* hexagonal niobium diselenide in P6₃/mmc, hexagonal: HSE06+D3(BJ) electronic DOS in a window of about ±0.4 eV centered on the Fermi energy 0.521 states/eV per atom
* Sc9HfAl2 in P4/mmm, neutral Sc vacancy (site 4 of 4), 24-atom cell: r2SCAN electronic DOS in a window of about ±0.4 eV centered on the Fermi energy 1.212 states/eV per atom
* triclinic Ca₃Pt₄Zn₇ in P-1, triclinic, Mg dopant on a Zn site (Mg_Zn) (next to 3 Pt and 5 Zn), 1/14 substitution: HSE06 electronic DOS in a window of about ±0.4 eV centered on the Fermi energy 0.322 states/eV per atom
* PtBi2Se in R-3m, Te substituting for Se, 1 in 7: vdW-DF3-opt2 electronic DOS in a window of about ±0.4 eV centered on the Fermi energy 0.486 states/eV per atom
* tetragonal RhCo₂Ni₃Al₆ in P4mm, tetragonal, Ir dopant on a Rh site (Ir_Rh), 1/4 substitution: LDA electronic DOS in a window of about ±0.4 eV centered on the Fermi energy 0.459 states/eV per atom, highest spin magnetic moment among all atomic sites 0.004 μB
* AlB2-type magnesium diboride in P6/mmm, hexagonal: BEEF-vdW electronic DOS in a window of about ±0.4 eV centered on the Fermi energy 0.218 states/eV per atom
* V₂GaC MAX phase: SG4 electronic DOS in a window of about ±0.4 eV centered on the Fermi energy 0.575 states/eV per atom
* CoPdNi2Si4 in Pm, Pt substituting for Ni (6-fold site), 25% Pt: revTPSS electronic DOS in a window of about ±0.4 eV centered on the Fermi energy 0.285 states/eV per atom
* tetragonal La₅Al₂Sn in I4/mcm, tetragonal, neutral La vacancy (V_La) (14-fold site), supercell of 32 atoms: r2SCAN+SOC electronic DOS in a window of about ±0.4 eV centered on the Fermi energy 0.999 states/eV per atom
* purple plague (AuAl₂), Na dopant on an Al site (Na_Al), doped with 6.25% sodium: PBEsol electronic DOS in a window of about ±0.4 eV centered on the Fermi energy 0.326 states/eV per atom
* hexagonal ZrPtAl in P-62c, hexagonal, Au dopant on a Pt site (Au_Pt) (next to 6 Al and 3 Zr), 1/12 substitution: r2SCAN electronic DOS in a window of about ±0.4 eV centered on the Fermi energy 0.409 states/eV per atom
* monoclinic LuWO₄ in P2/c, monoclinic: HSE03 electronic DOS in a window of about ±0.4 eV centered on the Fermi energy 0.269 states/eV per atom